| crystal | symmetry | functional | result |
|---|---|---|---|
| Sr3In4Sn4 | Immm | DFT-r2SCAN | Sn 5p electron count per atom (filled states) 3.1; mean energy of the filled tin 5p states measured from the Fermi level -2.53 eV |
| ScRh4ZnIn2 | P4/mmm | DFT-r2SCAN | Sc 3d electron count per atom (filled states) 1.7; mean energy of the filled scandium 3d states measured from the Fermi level -2.63 eV; Rh 4d electron count per atom (filled states) 8.5; mean energy of the filled rhodium 4d states measured from the Fermi level -2.34 eV; Zn 3d electron count per atom (filled states) 10; mean energy of the filled zinc 3d states measured from the Fermi level -7.05 eV |
| Y6PdGe2 | P-62m | DFT-r2SCAN | Ge 4p electron count per atom (filled states) 3.3; mean energy of the filled germanium 4p states measured from the Fermi level -1.94 eV |
| phosphosiderite (FePO4·2H2O) | - | r2SCAN+U | O 2p electron count per atom (filled states) 5.1; occupied O 2p band centre relative to the VBM -2.99 eV |
| Cs4PuO5 | I4 | r2SCAN+U | O 2p electron count per atom (filled states) 4.8; occupied O 2p band centre relative to the VBM -1.98 eV |
| Sr5GeSb2 | Pnma | r2SCAN+rVV10 | Sb 5p electron count per atom (filled states) 4.9; occupied Sb 5p band centre relative to the VBM -1.38 eV |
| CsGe3TaO9 | P-6c2 | DFT-r2SCAN | Cs 5p electron count per atom (filled states) 6.0; occupied Cs 5p band centre relative to the VBM -5.45 eV; Ge 4s electron count per atom (filled states) 0.5; occupied Ge 4s band centre relative to the VBM -7.46 eV; Ge 4p electron count per atom (filled states) 0.9; occupied Ge 4p band centre relative to the VBM -4.14 eV |
| Ti5Sb3P | P6_3/mcm | DFT-r2SCAN | P 3p electron count per atom (filled states) 3.7; mean energy of the filled phosphorus 3p states measured from the Fermi level -4.68 eV |
| Sc2PdSn | P2_1/m | DFT-r2SCAN | Sn 5p electron count per atom (filled states) 3.4; mean energy of the filled tin 5p states measured from the Fermi level -2.62 eV |
| Ag2ZrF6 | C2/c | DFT-r2SCAN | Ag 4d electron count per atom (filled states) 10; occupied Ag 4d band centre relative to the VBM -0.69 eV; Zr 4d electron count per atom (filled states) 1.5; occupied Zr 4d band centre relative to the VBM -5.36 eV; F 2p electron count per atom (filled states) 5.6; occupied F 2p band centre relative to the VBM -4.06 eV |
| MoCr2C | Cmcm | DFT-r2SCAN | Mo 4d electron count per atom (filled states) 5.1; mean energy of the filled molybdenum 4d states measured from the Fermi level -3.31 eV; Cr 3d electron count per atom (filled states) 5.1; mean energy of the filled chromium 3d states measured from the Fermi level -2.65 eV; C 2p electron count per atom (filled states) 3.3; mean energy of the filled carbon 2p states measured from the Fermi level -5.49 eV |
| Y7Ru6Sn23 | P-3m1 | DFT-r2SCAN | Y 4d electron count per atom (filled states) 2.2; mean energy of the filled yttrium 4d states measured from the Fermi level -2.22 eV; Ru 4d electron count per atom (filled states) 7.6; mean energy of the filled ruthenium 4d states measured from the Fermi level -1.96 eV; Sn 5s electron count per atom (filled states) 1.4; mean energy of the filled tin 5s states measured from the Fermi level -7.04 eV |
| Rb2FeI4 | P21 | r2SCAN+U+rVV10 | Rb 4p electron count per atom (filled states) 6.0; occupied Rb 4p band centre relative to the VBM -10.13 eV; Fe 3d electron count per atom (filled states) 6.3; occupied Fe 3d band centre relative to the VBM -3.84 eV; I 5p electron count per atom (filled states) 5.6; occupied I 5p band centre relative to the VBM -1.36 eV |
| Sc3Zr2In3 | Immm | DFT-r2SCAN | In 5p electron count per atom (filled states) 2.5; mean energy of the filled indium 5p states measured from the Fermi level -2.20 eV |
| Y5SbS4 | Immm | DFT-r2SCAN | Y 4d electron count per atom (filled states) 2.1; Sb 5s electron count per atom (filled states) 1.4; mean energy of the filled antimony 5s states measured from the Fermi level -10.26 eV; Sb 5p electron count per atom (filled states) 3.8; mean energy of the filled antimony 5p states measured from the Fermi level -3.21 eV; S 3p electron count per atom (filled states) 4.7 |
| CsTaCl2F4 | P4_2/mcm | DFT-r2SCAN | F 2p electron count per atom (filled states) 5.5; occupied F 2p band centre relative to the VBM -2.81 eV |